Computed values

At the MS-B86bl level, Cr_{Sc} in rock salt scandium monosulfide (on 1 of 16 sublattice sites) shows an average DOS within approximately ±0.4 eV of the Fermi level of 0.517 states/eV per atom, a near-EF spin polarization of 1.97 %, a total spin moment per cell of 4.158 μ_B and a maximum atom-resolved spin moment of 4.023 μ_B.
According to N12-SX, Cu₂CdSnSSe₃ (Cm) has a theoretical Eg of 0.76 eV.
At the optPBE-vdW level, the (101̄1) face of BaZn₂Bi₂ (P3̄m1) (10.8 Å thick) shows a theoretical Eg of 0.00 eV.
At the HSE level, the (110) face of MnFeAl₂ (Fm3̄m) (8.2 Å thick) (remark: doubtful) shows a work function Φ of 4.64 eV.
According to WC, the (100) face of LaYBC₂ (I4mm) (5.6 Å thick) (remark: doubtful: the cell's symmetry or starting geometry may have kept it from a lower structure) has a work function Φ of 3.01 eV.
At the r²SCAN+D3(BJ) level, Se substituting for Zn in ZnMoO4 (P2/c) (1 in 4) shows a total spin moment per cell of 2 μ_B.
According to GGA-PBEsol, ScAuIn₅ (P4/mmm) has an average DOS within approximately ±0.4 eV of the Fermi level of 0.452 states/eV per atom.
According to r²SCAN+SOC, the (100) face of BaIrPtGa₂ (P4/nmm) (8.7 Å thick) has a work function Φ of 3.46 eV.
According to GGA-PBEsol, La₄Sn₂O (I4/mmm) has a ΔEf of -1.34 eV per atom.
At the r²SCAN level, Ga₃S₄ (I4₁/amd) shows an average DOS within approximately ±0.4 eV of the Fermi level of 0.259 states/eV per atom.
According to vdW-DF3-opt1, neutral Va_{Hf} (next to 3 N) in Hf₈Ga₂C₃N₃ (P3̄m1) (48-atom cell, μi = μi(pure element)) (remark: doubtful: it includes the strain energy of another functional's geometry) has a ΔEf of 3.24 eV.
According to vdW-DF-C09, Sr₄InAu₃N₄ (I4mm) has an average DOS within approximately ±0.4 eV of the Fermi level of 0.758 states/eV per atom.
At the SOGGA11 level, neutral Va_{Mg} in magnesium sulfide (F4̄3m) (supercell of 54 atoms) shows a total spin moment per cell of 2 μ_B and a maximum atom-resolved spin moment of 0.231 μ_B.
According to r²SCAN+D4+SOC, In₆GaBi₂ (C2/m) (remark: doubtful: it includes the strain energy of another functional's geometry) has a ΔEf of 0.07 eV per atom.
According to GGA-PBEsol, Zn_{Mg} in Mg₂La₃Au₃Sn (Amm2) (on 1 of 8 sublattice sites) has an energy of substitution of 0.21 eV.
According to r²SCAN, Sc₅SnSe₄ (I4/m) has a unit-cell parameter a of 8.799 Å, a c of 5.562 Å, a mass per unit volume of 5.085 g cm⁻³, a mean distance to the closest neighbouring atom of 2.757 Å and an average bond length from Sn to its 6 closest atoms of 2.809 Å.
According to vdW-DF-C09, neutral Va_{K} in CsKS (P4/nmm) (24-atom cell, μi = μi(pure element)) (remark: doubtful: it includes the strain energy of another functional's geometry) has a ΔEf of 2.90 eV.
At the r²SCAN+rVV10 level, Hg_{Zn} in CdZnTe₂ (P4̄m2) (on 1 of 8 sublattice sites) shows an energy of substitution of 0.74 eV.
At the r²SCAN+rVV10 level, the (0001) surface of MgCoO3 (R-3) (4.5 Å film) shows a net magnetic moment μ of 0.20 μ_B/atom.
According to GGA-PBEsol, the (101) face of Sr₆Sb₃O₂ (I4/mmm) (14.6 Å thick) has a surface energy per unit area of 0.56 J/m².
According to GGA-PBEsol, V₂CuAu₃ (Pm) has an average DOS within approximately ±0.4 eV of the Fermi level of 1.032 states/eV per atom, a near-EF spin polarization of 46.73 %, a maximum atom-resolved spin moment of 1.506 μ_B and a mixing energy relative to VAu₂ and VCu₂ in the Cmcm structure of 7.077 meV/atom.
According to HSEsol, Ga substituting for Sn in InSnSb (P3m1) (25% Ga) has an average DOS within approximately ±0.4 eV of the Fermi level of 0.317 states/eV per atom.
At the AM05 level, Tl_{Al} (next to 2 Al and 10 Pt) in Pt₅Al₃ (Pbam) (on 1 of 12 sublattice sites) shows an average DOS within approximately ±0.4 eV of the Fermi level of 0.292 states/eV per atom.
At the HSE level, K₂TlInAu₄I₈ (P222) (remark: doubtful: the cell and its end members may not have kept one structure) shows a mixing energy relative to KTlAu₂I₄ and KInAu₂I₄ in the I222 structure of 0.071 meV/atom.
According to GGA-PBEsol, LaIr2Ga2 (I4/mmm) has an average DOS within approximately ±0.4 eV of the Fermi level of 0.470 states/eV per atom.
According to N12, W_{Zn} in LiNbO3-type zinc metatitanate (R3c) (on 1 of 8 sublattice sites) (remark: doubtful: it includes the strain energy of another functional's geometry) has an energy of substitution of 1.99 eV.
According to MACE-MPA-0 (machine-learned potential), La₄Cu₄S₇O (R3m) has a ΔEf of -1.46 eV per atom.
At the GGA-PBEsol level, a neutral Sr vacancy in SrB2PbO6 (R-3) (40-atom cell, from the pure elements) shows a ΔEf of 10.71 eV.
At the r²SCAN level, the (010) face of magnesium silicide (Pnma) (10.4 Å thick) shows a surface energy per unit area of 0.98 J/m².
At the HISS level, S_{Se} (site 1 of 2) in Sc₈C₃Se₄O (R3̄m) (on 1 of 8 sublattice sites) shows an average DOS within approximately ±0.4 eV of the Fermi level of 0.230 states/eV per atom.
At the r²SCAN level, Mo_{Ti} (site 2 of 2) in Ti₂Ir₂Co₂ZnGa (P4̄m2) (on 1 of 8 sublattice sites) shows a unit-cell parameter a of 4.241 Å, a c of 5.990 Å, a mean distance between the dopant and its 8 nearest neighbours of 2.582 Å and a relative change in volume per atom of 0.607 %.
At the r²SCAN level, neutral Ga_{Au} in ZrAuGaSn (Pmmm) (32-atom cell, μi = μi(pure element)) (remark: doubtful) shows a ΔEf of 0.32 eV.